compound & functional & remark & further energy gain over its best ordinary site (at a site where it displaces an atom of the sheet, at coarser settings) [eV] \\
\hline
system of one S atom and a single unsupported 1H-WSe₂ sheet without defects & r2SCAN+rVV10 & not checked against measurements & 0.69 \\
one N guest atom on a free-standing graphene sheet with a one-ring, six-atom pore whose 6 pore-edge carbons each hold one H & r2SCAN+rVV10 & not checked against measurements & 2.16 \\